First-principles data

monoclinic ZnCd2MgTe4 [#8] by r²SCAN => heat of formation -0.67 eV atom⁻¹
PtCu2Al [P2/m] by PET-OMAD-S (machine-learned potential) => heat of formation -0.42 eV atom⁻¹